DFT results

At the rSCAN level, AlGaPAs (space group Cm) (remark: doubtful: it includes the strain energy of another functional's geometry) shows a Ga₂PAs–Al₂PAs mixing energy (P3m1 endmembers as reference) of 6.213 meV atom⁻¹.